r²SCAN+rVV10 predicts that a top Si atom (originally bonded to 4 O) carrying 1 CF3COO (the surface has 1 H on its O atoms) on amorphous SiO2 with 1.4 free OH per nm² (1.45 nm² cell) (remark: a state may be metastable; one patch of a glass that a learned potential made; the site is in a strained three-membered ring; the surface is metastable, as it has a lower form) has a distance the Si atom is displaced outwards of -0.26 angstrom.